Computed values

Ba6N3I2Cl (space group P-3m1) was studied in r2SCAN+rVV10, where its mean Bader charge (Ba) equals 1.34 e, its mean Bader charge (N) equals -1.86 e, its mean Bader charge (I) equals -0.79 e and its mean Bader charge (Cl) equals -0.85 e.
La2MgCo (space group C2/m) was studied in DFT-r2SCAN, where its mean Bader charge (La) equals 0.74 e, its mean Bader charge (Mg) equals 0.04 e and its mean Bader charge (Co) equals -1.52 e.
Within DFT-r2SCAN, Y2Ru3Zn (space group R-3m) is found to have a mean Bader charge (Y) of 1.57 e, a mean Bader charge (Ru) of -0.96 e and a mean Bader charge (Zn) of -0.24 e.
W2RhPt6 (space group C2/m) was studied in DFT-r2SCAN, where its mean Bader charge (W) equals 1.15 e, its mean Bader charge (Rh) equals -0.20 e and its mean Bader charge (Pt) equals -0.35 e.